| Formula | Space group | System | Method | Remark | Result | observed |
|---|---|---|---|---|---|---|
| Ti4Fe2Ir4Pd2ZnGa3 | Fmm2 | - | DFT-r2SCAN | - | mean distance from Ga to its 14 nearest neighbours 2.807 Å | - |
| AgSrBa2 | No. 62 | (100) slab, 4.2 Å thick layer | DFT-HSE06 | doubtful: it includes the strain energy of another functional's geometry | surface energy 0.4 J/m2 | - |
| Au14MnGe | No. 38 | neutral Au self-interstitial, supercell size: 32 atoms | vdW-DF-C09 | - | density of states within about 0.4 eV of the Fermi level 0.341 states/eV per atom; spin polarisation near the Fermi level -9.32 %; net spin moment of the cell 8.249 μB; largest spin moment on one atom 4.071 μB | - |
| Sn6CuNi | No. 148 | (10-10) slab, 8.9 Å thick layer | DFT-HSE06 | doubtful: the cells may differ in a second way, such as a distortion that only some of them made, so their differences needn't come from the stated change | density of states within about 0.2 eV of the Fermi level 0.355 states/eV per atom | - |
| GaScY2N | No. 123 | neutral missing Ga atom, supercell size: 30 atoms | DFT-r2SCAN | - | density of states within about 0.4 eV of the Fermi level 0.644 states/eV per atom | - |
| PtVS4 | No. 12 | - | PBEsol+DMFT | - | largest lasting moment of a d shell in the paramagnet 0.714 μB; largest instantaneous moment of a d shell 1.902 μB; mass enhancement of the quasiparticles 1.617 | - |
| Mo3Sb | No. 223 | - | DFT-PBEsol | - | formation energy 0.1 eV/atom | - |
| Y2PTe | No. 194 | (11-20) slab, 10.1 Å thick layer | r2SCAN+SOC | - | density of states within about 0.2 eV of the Fermi level 0.305 states/eV per atom | - |
| In2Pd3Sb | - | (110) film, approximately 12 Å thick, indexed in the ordered unit cell, with Cd on the outermost In sites | DFT-PBEsol | - | mean distance to the nearest neighbour 2.655 Å; height between the outermost atoms 10.29 Å; distance from a replaced site to the nearest atom of the rest of the film 2.694 Å | - |
| Zn2Hg2CdSe5 | No. 119 | (100) slab, 6.3 Å thick layer | DFT-r2SCAN | - | surface energy 0.3 J/m2 | - |
| L12 Ni3Pt | No. 221 | - | HISS | - | net magnetic moment 0.7 μB/atom | saturation moment per atom = 0.38 μB (Cu3Au type (L1_2), ordered, annealed, ordered; extrapolated to 0 K) |
| CrPO5 | No. 9 | neutral antisite P on the Cr sublattice, 28-atom supercell, referenced to the pure elements | DFT-PBEsol | - | formation energy 0.8 eV | - |
| WMnCu6Se8 | No. 115 | neutral Se self-interstitial, supercell size: 32 atoms | PBE0 | - | calculated widest gap near the Fermi level 0.558 eV; calculated gap between filled and empty levels 0.558 eV; net spin moment of the cell 6 μB; largest spin moment on one atom 4.098 μB | - |
| GaAsS3Se | No. 1 | neutral missing Ga atom, 36-atom supercell, referenced to the pure elements | DFT-r2SCAN | - | formation energy 4.0 eV | - |
| Ga4Co2Hf3 | No. 143 | neutral missing Co atom (next to 6 Ga and 3 Hf), supercell size: 27 atoms | DFT-r2SCAN | - | density of states within about 0.4 eV of the Fermi level 0.444 states/eV per atom | - |
| NaAu3HfTe4 | P-43m | - | DFT-HSE06 | - | calculated widest gap near the Fermi level 1.419 eV; calculated gap between filled and empty levels 1.419 eV | - |
| Zn8PdZr3 | No. 8 | neutral missing Zn atom (site 1 of 4), supercell size: 36 atoms | DFT-HSE06 | - | density of states within about 0.4 eV of the Fermi level 0.474 states/eV per atom | - |
| TaKO3 | No. 148 | (11-20) slab, 10.9 Å thick layer | DFT-r2SCAN | - | electron affinity 1.8 eV | - |
| CoIr2 | No. 12 | (100) slab, 18.6 Å thick layer | SOGGA | - | work function 5.2 eV | - |
| SiGe5C4 | No. 8 | - | MS2 | doubtful: it includes the strain energy of another functional's geometry | energy of mixing from Ge3C2 and Si3C2 in the Imm2 structure -25.95 meV/atom | - |
| HgCu2GeSSe3 | No. 8 | - | HSE12s | - | calculated band gap 0.8 eV | - |
| VHf4C5 | No. 139 | (001) slab, 11.2 Å thick layer | rev-vdW-DF2 | - | density of states within about 0.2 eV of the Fermi level 0.273 states/eV per atom | - |
| M'-type TaYbO4 | - | (010) slab, 10.7 Å thick layer | DFT-r2SCAN | 4f levels left out | calculated smallest direct gap 4.734 eV | - |
| NaK4At5 | No. 166 | (11-20) slab, 5.0 Å thick layer | r2SCAN+rVV10 | - | surface energy 0.2 J/m2 | - |
| Mg5GaSn | P4/mmm | Si substituting for Ga, 1 in 8 | PET-MAD-S 1.6 (machine-learned potential) | - | substitution energy 0.5 eV | - |
| PdPt4Ti5 | No. 123 | (110) slab, 3.9 Å thick layer | DFT-HSE06 | - | calculated band gap 0.0 eV | - |
| CuAg7 | No. 225 | Zn incorporated on the Cu sublattice, substitution level 1/4 | DFT-HSE06 | - | density of states within about 0.4 eV of the Fermi level 0.231 states/eV per atom | - |
| AlGa2Ni | No. 63 | - | GAM | doubtful: it includes the strain energy of another functional's geometry | formation energy -0.3 eV/atom | - |
| θ-Ga2Cu | - | (001) slab, 11.5 Å thick layer | WC | - | density of states within about 0.2 eV of the Fermi level 0.407 states/eV per atom | - |
| IrAl5 | I4/mcm | neutral H interstitial, 24-atom cell | DFT-r2SCAN | - | largest shift of a host atom 0.185 Å | - |
| Al4GaAs5 | No. 119 | (100) slab, 6.0 Å thick layer | DFT-r2SCAN | - | ionization energy 5.6 eV | - |
| Zr4CN3 | No. 2 | Cl incorporated on the C sublattice, substitution level 1/4 | DFT-r2SCAN | - | substitution energy 2.0 eV | - |